Computed values

At the r2SCAN level, F adatom on bcc Mo(100), one per surface cell (lateral cell area of 159 Å²) (remark: the bare face reconstructs in this cell) shows a mean Mo-F bond length between added atoms and the substrate of 2.13 Å.